First-principles data

Task: estimate the r2SCAN result for a Ga atom (bonded to 5 O; 2.86 Å from the defect) at interstitial H (charge -1; as H on metal; nearest metals In at 1.8 Å, Ga at 2.3 Å, Ga at 2.9 Å, In at 3.0 Å and Ga at 3.2 Å) in amorphous In-Ga oxide (In:Ga = 1:1) (remark: not checked against measurements; a learned potential made the glass; usually not the lowest form at this charge; without the cell's charged background, about 0.2 eV higher per unit of positive charge; with the core hole its sign may differ).
Answer: initial-state gallium 1s core-electron binding energy minus its mean value in the film without defects -0.33 eV and Ga 1s binding energy shift without final-state effects, relative to the same atom in the absence of the defect -0.03 eV

Task: estimate the CCSD(T) with measured sublimation enthalpies result for the reaction Pt(CH2CHCH2)2(g) + H2(g) → Pt(s) + 2 CH3CHCH2(g).
Answer: ΔH_rxn(298 K) -1.95 eV

Q: What does r2SCAN+rVV10 give for a loss peak (mostly the scissor of NH2 bonded to Al) in the infrared difference spectrum (after less before, reacting groups only, field normal to the surface, 20 cm-1 line width) of the step N-H* + MoO2Cl2 → N-MoO2Cl* + HCl on AlN(10-10), with one NH2 on each top Al and one H on each top N (0.9 nm² cell) (remark: not checked against measurements; the product may have lower forms)?
A: The lost infrared intensity, normalised to one cell and quoted for a single line of matching height is 86 km/mol.

Task: estimate the PBE0-D3(BJ)//ωB97X-D3(BJ) result for gaseous Mo(PF3) (name: (trifluorophosphine)molybdenum) (remark: not checked against measurements; a ground state's spin is unsure).
Answer: IE_v 6.84 eV, adiabatic IE 6.21 eV, vertical electron affinity (VEA) 0.78 eV, EA_adiab 0.86 eV and E(neutral) − E(anion) at the anion's equilibrium geometry 0.95 eV

Q: What does HISS give for N on O's site in amorphous InGaZnO4 of low density (5.24 g/cm³) (at an O site originally bonded to Ga at 1.82 Å, Zn at 1.90 Å, In at 2.11 Å) (remark: a learned potential made the glass; not checked against measurements, and a related check on crystals missed; a single hole may be bound too weakly; one site in one model; includes a lasting rearrangement of the glass)?
A: The (0/-) level's depth below the conduction band minimum is 1.13 eV and the (0/-) level relative to the valence band maximum is 2.42 eV.

Task: estimate the PBE0-D3(BJ)//ωB97X-D3(BJ) result for the gas-phase dissociative ionization e⁻ + SiMe2(NHtBu) → SiMe2 + NHtBu⁺ (rearranged) + 2 e⁻ (remark: not checked against measurements).
Answer: thermochemical reaction threshold ΔE(0 K) 8.20 eV

Q: What does PBEsol on HSE06 geometries give for an O vacancy (charge 0; 0.5 Å into the amorphous SiO2 from the interface; nearest its centre are Si at 1.3 Å, Si at 1.4 Å and O at 2.4 Å) in a stack of SiO₂/Si(001) interface (remark: atoms' shifts narrowly missed their lab check; one small model of the interface)?
A: The defect-induced Si 2p core-level binding-energy shift without final-state effects, for an individual atom 1.3 Å from the defect centre is 0.02 eV, the defect-induced Si 2p core-level binding-energy shift without final-state effects, for an individual atom 1.4 Å from the defect centre is -0.13 eV, the defect-induced ΔEB(O 1s) (initial state, averaged over 2 atoms 2.4 Å from the defect center) is 0.07 eV, the defect-induced O 1s core-level binding-energy shift without final-state effects, for an individual atom 2.5 Å from the defect centre is 0.07 eV, the defect-induced O 1s core-level binding-energy shift without final-state effects, for an individual atom 2.6 Å from the defect centre is 0.04 eV and the defect-induced Si 2p core-level binding-energy shift without final-state effects, for an individual atom 3.1 Å from the defect centre is 0.15 eV.

Task: estimate the r2SCAN+rVV10 result for the reaction O-[C4H12NSi]* + Mo(NtBu)2(NMe2)2 → O-Mo(NtBu)2(NMe2)* + [C4H12NSi]NMe2 (Mo(NtBu)2(NMe2)2 = bis(tert-butylimido)bis(dimethylamido)molybdenum) at a full inhibitor layer of bis(dimethylamino)dimethylsilane (bound by SiMe2(NMe2)2 + H* → SiC4H12N* + C2H7N; 2.1 per nm²) on OH-terminated amorphous SiO₂ (4.1 OH nm⁻²) (lateral cell area: 1.45 nm²) (remark: not checked against measurements; one patch of a glass that a learned potential made; the slab has a lower form).
Answer: reaction energy to the adsorbed products, relative to the separated reactants 0.53 eV and ΔE, separated reactants → separated products 0.18 eV

Task: estimate the ωB97M-V//ωB97X-D3(BJ) result for the reactant complex of the gas-phase reaction Hf(CH3O)3Cp + SiH3OH → Hf(OSiH3)(CH3O)2Cp + CH3OH (singlet; second reactant: a molecular model of a lone silanol, in its smallest model; surface modeled: silica) (remark: not checked against measurements).
Answer: H − H(separated reactants) at 298 K -54.3 kJ/mol

Q: What does optB88-vdW on rev-vdW-DF2 geometries give for an ordered monolayer of the phosphonic acid C4H11O3P (R-PO(OH)2 → RPO3* + H2, R = butyl) on clean Mo(110) single-crystal surface (packing density 3.58 molecules/nm², 1 per supercell) (remark: not checked against measurements; noisy by about 0.05 eV)?
A: The work function of the bare surface is 4.85 eV.

Task: estimate the ωB97M-V//r2SCAN+rVV10 result for the reaction Hf(NEtMe)4 → HfC12H32N4(H)* (in which the surface's O-H bond parts, with what it took from the surface in brackets; Hf(NEtMe)4 = tetrakis(ethylmethylamido)hafnium) at a full inhibitor layer of trimethoxy(propyl)silane (bound by Si(nPr)(OMe)3 + H* → SiC5H13O2* + CH4O; 2.5 per nm²), less one molecule per cell, on amorphous HfO2 with 6.7 OH per nm² (1.19 nm² cell) (remark: not checked against measurements; one patch of a glass that a learned potential made).
Answer: transition-state energy relative to the separated reactants -0.76 eV, change in transition-state energy due to the inhibitor (inhibited − uninhibited, most favorable site on each) 0.89 eV and reaction energy to the adsorbed products, relative to the separated reactants -1.06 eV

Q: What does LAK on r2SCAN geometries give for heavily arsenic-doped Si₃Ge (P-4m2) with 12.5% germanium-site substitution (1.5×10²¹ cm⁻³) (ordered alloy, periodically repeated neutral dopants, lattice constants fixed at the undoped r2SCAN values, no SOC) (remark: the same calculation in HSE06 missed its lab check; the sampled k-points may miss some valleys)?
A: The conductivity effective mass of the undoped host with an equal electron concentration in jellium is 0.473 m₀ and the unscreened ħω_p (undoped host, same electron count, jellium background) is 2.10 eV.

Q: What does HSE06 on r2SCAN+rVV10 geometries give for w-AlN:Gd with Gd at 16.7% of cation sites ((0001) film, equibiaxial strain -1%, one SQS realization (Al₄₀Gd₈N₄₈), lowest unconstrained path found for polarization switching in 48 f.u.) (remark: 4f levels left out)?
A: The calculated Eg (at the transition state) is 4.0 eV.

Task: estimate the r2SCAN ΔSCF on r2SCAN+rVV10 geometries result for a C atom (in CH3; bonded to 3 H, and to 3 Ru of the surface) of reacted HfCp2Me2 (split into C11H13Hf (on Ru) and CH3 (on Ru)) on uncovered (0001) face of ruthenium (coverage 0.99 × 10¹⁴ cm⁻²) (remark: not checked against measurements; other products may be lower).
Answer: core-level C 1s binding-energy shift (relative to C bonded to 3 H and Hf in gaseous HfCp2Me2, after adding the adsorbate-free surface's work function) 0.88 eV, initial-state part of the C 1s shift (relative to C bonded to 3 H and Hf in gaseous HfCp2Me2, after adding the adsorbate-free surface's work function) 3.61 eV and final-state (screening) part of the C 1s shift (relative to C bonded to 3 H and Hf in gaseous HfCp2Me2, after adding the adsorbate-free surface's work function) -2.73 eV

Q: What does LAK ΔSCF on r2SCAN geometries give for the mean line of the regular Hf atoms 3 to 5.5 Å from the metal in the amorphous HfO2 in a stack of a-HfO₂ with Ru(0001) top and bottom electrodes (remark: one small model of the interface; the stack has a lower, rebuilt form; the oxide's binding energies are probably too high)?
A: The Fermi-referenced Hf 4f binding energy of the solid minus the vacuum-referenced value for HfF₄ gas is -8.70 eV.

Q: What does r2SCAN-D4/SMD//B3LYP-D4 give for the aqueous cleavage of the Si-O bond of Si(C3H7)(OH)2-OSiH3 (a cluster model of a low-k film or a silane's monolayer) by water (helped by H3PO4) (3 added explicit waters, c(etchant) = 1 mol/L, along the associative path) (remark: this method missed its lab check; the change with temperature is unreliable)?
A: The base-10 logarithm of the per-bond Eyring rate in s⁻¹ at 80 °C and an etchant concentration of 1 mol L⁻¹ is -1.7 and the base-10 logarithm of the per-bond Eyring rate in s⁻¹ at 160 °C and an etchant concentration of 1 mol L⁻¹ is -0.9.